Computed values

Crystal & Space group & System & Functional & Remark & net spin moment [Bohr magnetons per atom] \\
\hline
Cr$_{2}$SbTe$_{6}$(11$\bar{2}$0) & P$\bar{3}$1m, trigonal & 3.5 Å film & LDA+SOC & not the ground state & 0.78 \\
BaSr2FeO5 & Immm & (010) surface, 8.8 Å film & HSE06 hybrid DFT & - & 0.44 \\
Br$_{6}$Mn$_{2}$Pb & C2/m, monoclinic & 2D sheet, 1 layer & optB86b-vdW+U & - & 1.11 \\
GeMn$_{2}$ & - & film, in (10$\bar{1}$0) orientation,, about 14 Å thick, with Fe for the outermost Mn & HSEsol & - & 2.23 \\